First-principles data

PBE0-D3(BJ)/SMD//B3LYP-D4 gives cleavage of the Si-O bond of Si(OH)2-O by H2O assisted by NH3 in aqueous solution, ring Si(OH)2O(SiH2O)3 (cluster model of SiO2) (associative attack at 1 molar etchant, with 3 more water molecules included explicitly) (remark: this method missed its lab check) a ΔG‡(25 °C, largest rise from reactants or any earlier minimum) of 63.4 kJ mol⁻¹ and a base-10 logarithm of the per-bond Eyring rate in s⁻¹ at 25 °C and an etchant concentration of 1 mol L⁻¹ of 1.7.

r2SCAN+rVV10 gives a surface Hf atom (bonded to 6 O, and to Cl of the adsorbate; 3.2 Å below the adsorbate-free surface's top heavy atom; one of 2 alike) beside reacted WCl6 (split into Cl5W (on Hf and O) and Cl (on Hf)) on non-crystalline HfO2 carrying 6.7 OH per nm² of surface (coverage 0.84 × 10¹⁴ cm⁻²) (remark: one small patch, and a learned potential made the glass; other products may be lower) a shortest Hf–O bond length of 1.98 angstrom, a d_max(Hf–O) of 2.37 angstrom and a Hf–Cl bond length to the adsorbate of 2.69 angstrom.

LAK on r2SCAN geometries gives a Ga atom (bonded to 4 O; 3.06 Å from the defect) at an O vacancy (charge +2; the missing O was bonded to 3 Ga; nearest metals Ga at 1.8 Å, Ga at 2.5 Å, Ga at 2.5 Å, Ga at 2.5 Å and Ga at 3.1 Å) in amorphous Ga2O3 (remark: such values missed their lab check; a learned potential made the glass; includes a lasting rearrangement of the glass) a C_Q(⁷¹Ga) of 24.7 MHz.

r2SCAN+rVV10 with HSE06 band edges gives rhodium on the bismuth site (RhBi) in α-bismuth selenide (under the most favourable growth conditions for the dopant, Δμ_Rh = -0.63 eV and Δμ_Bi = -0.39 eV relative to the elemental phases) (remark: not checked against measurements) a defect formation energy at the valence band maximum (q = +2) of 1.44 eV, a defect formation energy at the valence band maximum (q = 0) of 0.99 eV and a formation energy with the Fermi level at midgap of 0.99 eV.

HISS predicts that O vacancy in amorphous In–Si–Zn–O with a cation ratio In:Si:Zn of 3:1:2 (remark: a learned potential made the glass; not checked against measurements; leaves out sites that trap nothing; some of its traps are shallow in r2SCAN, and may ionise in a larger cell) has a σ of ε(+2/0) over sites of 0.54 eV, a std. dev. of ε(+2/0) across sites, each charge state taken after any hop to lower energy of 0.45 eV and a std. dev. over sites of the (+2/0) charge-state transition level, both charges at a fixed site of 0.60 eV.

HSE06 ΔSCF on r2SCAN+rVV10 geometries predicts that an N atom (in H3N2; bonded to H and N, and to Ga of the surface; accepting an H bond from N) of the adsorbed product of the step NH2* + N2H4 → NHNH2* + NH3 on GaN(10-10) with one NH2 adsorbed at each top-layer Ga site and one H at each top-layer N site (coverage 1.01 × 10¹⁴ cm⁻²) (remark: not checked against measurements; the product may have lower forms) has a N 1s CLS vs. the N site with 2 H and one N as bonded neighbors in gas-phase N2H4 of -3.16 eV.

r²SCAN gives an O atom (bonded to 1 In, 2 Ga and 1 Zn at 1.89 to 2.14 Å) in a-In–Ga–Zn–O with cation ratio In:Ga:Zn = 3:2:1 (pristine structure from quench run 5) (remark: such values missed their lab check; a learned potential made the glass) a ¹⁷O C_Q of 2.83 MHz and an electric field gradient asymmetry parameter of 0.58.

r2SCAN+rVV10 gives a zero-bias junction of w-Al0.67Sc0.33N(0001) with Ti-terminated TiN(111) on both sides (8 cation planes thick, ordered alloy with zigzag chains of the rarer cation, rock-salt TiN strained to fit the film, single domain, with 1/3 O added for each outermost cation at its top interface, polarized away from the top interface) (remark: not checked against measurements; the electrode is strained by up to 5.6%; an interface reacted; sensitive to spin; carriers spilled into the film in r2SCAN+rVV10, so barriers and fields reflect a pinned band edge, not the interface) a normal component of the electric field within the film (negative if directed against the polarisation) of 11.5 MV/cm.

r²SCAN predicts that an extra Mo atom in amorphous CaMgSi2O6 (charge +3, Fermi level at mid-gap, mean over cells' lowest sites) (remark: not checked against measurements; a learned potential made the glass) has a solution energy referenced to bulk Mo of 1.27 eV and a solution energy (atomic Mo reference) of -4.35 eV.

DD-RSH-CAM predicts that palladium on the titanium site (PdTi) in tetragonal lead titanate in P4mm (remark: less sure for a partly filled d or f shell) has an ε(-3/-4) − Ev of 2.75 eV and an Ec − ε(-3/-4) of 1.11 eV.

PBEsol predicts that adsorbed atomic H on the (110) surface of NiAl in Pm-3m (unreconstructed, with the step along [1-11], on the vicinal (5 4 -1) surface with terraces 10.5 Å wide, one H per 9.9 Å of step, with H at the step, bonded to 1 Ni of the step's edge and 1 Al of the step's edge) (remark: converged only to about 0.04 eV) has a work-function shift Δφ with respect to the clean surface of 0.07 eV.

r2SCAN+rVV10 gives La-doped, O-deficient tetragonal HfO2 (P42/nmc) with La on 6.25% of cation sites and compensating vacancies on 1.56% of O sites (lattice-matched to the polar phase's (111) plane under +3% biaxial strain, own minimum-energy orientation, cation disorder from a single Hf30La2O63 SQS) (remark: the tetragonal cell is distorted, and is tetragonal only on average) a La effective coordination number of 7.6, a mean bond distance of La to its bonded neighbours of 2.434 angstrom, a Hf effective coordination number of 6.4, a mean bond distance of Hf to its bonded neighbours of 2.126 angstrom, an O effective coordination number of 3.2 and a mean bond distance of O to its bonded neighbours of 2.136 angstrom.

r2SCAN+rVV10 gives one triplet O2 molecule in a-ZrSiO4 (at one cell's bottleneck, in a ring of 1 Zr, 5 Si and 6 O atoms, centred 1.55 Å from the nearest atom of the undisturbed glass, closest contact O to Zr 2.33 Å) (remark: a learned potential made the glass; the search can miss sites where the gas takes an electron or reacts; a lower path may be missing) a jump length across the barrier of 4.4 angstrom, a largest shift in position of a glass atom from before to after the hop of 0.6 angstrom, a ΔE‡ for that one hop from the shallower to the deeper site (coarser settings) of 0.69 eV and a single-hop migration barrier from the deeper site (coarser settings) of 0.73 eV.

HSE06 gives a Ga dangling bond (backed by three N) with added F near the interface of Si3N4 on the polar faces of Al0.25Ga0.75N (0.6 Å into the Al0.25Ga0.75N from interface 1, the metal face, (0001), of Al0.25Ga0.75N against Si3N4) (remark: one site in one model; the site was built around H, so may be tight; a lower structure may be missing; the passivant also bonds to other atoms; not checked against measurements) a passivation energy referenced to molecular F2 (negative = exothermic, EF at mid-gap of Al0.25Ga0.75N) of -4.33 eV and a defect passivation reaction energy from HF evolving 1/2 H2, exothermic negative, EF at midgap of Al0.25Ga0.75N of -1.43 eV.

r2SCAN on r2SCAN+rVV10 geometries predicts that a surface Zn atom (bonded to 3 O, and to Cl of the adsorbate; 1.1 Å below the adsorbate-free surface's top heavy atom; one of 3 alike) beside reacted SiMe3Cl (split into C3H9FSi (with F from the slab, with no bond to the surface) and Cl (on Zn)) on fluorinated wurtzite ZnO(0001), with 5.6 bridging F per nm² (coverage 0.92 × 10¹⁴ cm⁻²) (remark: the slab has an unscreened polarization field; other products may be lower) has an atoms-in-molecules (AIM) charge on Zn in the ground state of 1.32 e, a Zn Bader charge (core-hole state, incl. hole charge) of 1.88 e and a spread of initial-state Zn 2p3/2 binding-energy shifts over like sites (maximum minus minimum) of 0.09 eV.

optB86b-vdW on r2SCAN geometries predicts that copper diffusion by exchange with a vacancy in ScAl in Pm-3m (occupying the Sc lattice site, associated with a missing Sc atom) (remark: the same calculation in r2SCAN missed its lab check; the whole cell distorts, so it may depend on the cell's size; may not be converged with the cell's size; an upper bound) has a diffusion activation energy at constant vacancy concentration of 1.50 eV.

r2SCAN+rVV10 gives the reaction Sn-O-H* + SiCl4 → Sn-O-SiCl3* + HCl (next cycle's ligand exchange; following O-H* + SnCl4 → O-SnCl3* + HCl and then O-SnCl3* + H2O → O-SnCl2(OH)* + HCl and then O-SnCl2(OH)* + H2O → O-SnCl(OH)2* + HCl and then O-SnCl(OH)2* + H2O → O-Sn(OH)3* + HCl; the grafted Sn is bonded to one O and one OH of the surface) on α-cristobalite SiO2(101) with a single-silanol density of 4.9 nm⁻² (1.63 nm² supercell) (remark: the starting surface has a lower form; so low a frequency is only rough) a lower bound on the imaginary frequency of the transition state of 127 cm-1.

HSE06 gives a near-interface V_Ga at SiO2/GaN(1-100) (GaN side of interface 2, depth 3.4 Å, 4 N first neighbours) (remark: one site in one model; the defect moves or rebonds away from this site; this method missed its lab check; includes rebonding) a vertical trap level above EV of GaN, charge state +3 → +2 of 2.28 eV, an E_relax after vertical transition (+3 → +2) of 1.39 eV, a vertical trap level above EV of GaN, charge state +2 → +3 of 0.05 eV, an E_relax after vertical transition (+2 → +3) of 0.84 eV and a mass-weighted structural difference between the equilibrium geometries in charge states +3 and +2 of 15.1 amu^½ Å.

DD-RSH-CAM predicts that silver on the aluminum site (AgAl) in ordered AlSb0.125As0.875 in F-43m (ordered alloy, 16e Wyckoff site, 4-fold As coordination, average bond length 2.48 Å) (remark: may be too deep; less sure for a partly filled d or f shell) has an ε(0/-1) − Ev of 0.45 eV, an Ec − ε(0/-1) of 1.33 eV, an ε(-1/-2) − Ev of 0.98 eV and an Ec − ε(-1/-2) of 0.80 eV.

PBEsol ΔSCF on r2SCAN+rVV10 geometries predicts that a surface Ge atom (bonded to H and 2 Ge, and to C of the adsorbate; 0.1 Å above the adsorbate-free surface's top heavy atom) beside reacted GaMe3 (split into C2H6Ga (on Ge) and CH3 (on Ge)) on Ge(100)-(2×1), with one H on each dimer atom (coverage 0.78 per nm²) (remark: its lab check passed, but had no case like this; a 3p hole stands in for the 3d one; other products may be lower) has a Ge 3d5/2 core ionization energy (relative to the vacuum level of the surface with no adsorbate, calibrated using one experimental peak) of 34.07 eV and a Ge 3d5/2 CLS relative to the substrate component of 0.36 eV.

PBEsol ΔSCF on HSE06 geometries predicts that an added Al atom (bonded to 5 O at 1.81 to 1.88 Å; 2.0 Å into the orthorhombic Hf0.5Zr0.5O2 from the interface) at an O vacancy with 2 Al in place of Zr and Hf beside it (charge -2; 0.8 Å into the orthorhombic Hf0.5Zr0.5O2 from the interface) in a stack of Hf0.5Zr0.5O2 (orthorhombic, (100) orientation) on SiO2 (amorphous) (remark: atoms' shifts narrowly missed their lab check; one small model of the interface; the alloy is an ordered stand-in; includes a wider rearrangement of the stack; atoms move off their sites) has a core-level Al 2p binding energy (from the valence band maximum of orthorhombic Hf0.5Zr0.5O2, calibrated to one measured line) of 72.36 eV.

PBEsol on r2SCAN geometries gives niobium on the tantalum site (NbTa) in tantalum disilicide (TaSi2) in P6222 (remark: not checked against measurements) a Nb impurity formation energy, referenced to bulk Nb and bulk Ta of -0.24 eV.

r²SCAN gives an O atom (bonded to 2 In and 2 Zn; 2.46 Å from the defect) at an O vacancy (charge +2; the missing O was bonded to 2 In and 2 Zn; nearest metals Zn at 1.7 Å, In at 2.2 Å, In at 2.3 Å, Zn at 2.9 Å and Zn at 3.2 Å) in amorphous indium zinc oxide with an atomic In:Zn ratio of 1:2 (remark: such values missed their lab check; a learned potential made the glass) a ¹⁷O C_Q of 2.85 MHz and an electric field gradient asymmetry parameter of 0.58.

RPBE//r2SCAN+rVV10 predicts that the removal of one surface atom as H2O(g) on fluorinated α-Al2O3 (0001) surface with 15.3 bridging F/nm², after uptake of 5.8 HF/nm² (1.37 nm² surface cell) (remark: not checked against measurements; a rebuilt layer, which a real surface needn't reach; an upper bound) has a lowest-energy removal cost among the sites examined, any ligands taken off the surface of 1.31 eV.